Calculated properties

Calculations on HgZn2F6 in P-31m with r²SCAN+rVV10 yield a vertical energy spacing from the valence band edge to the next band below of 0.00 eV, a minimum VB1–VB2 splitting over states near the VBM of 0.00 eV, an abs(Ec↑ − Ec↓) of 0.00 eV and a depth of the highest opposite-spin valence state below the valence band maximum of 0.00 eV.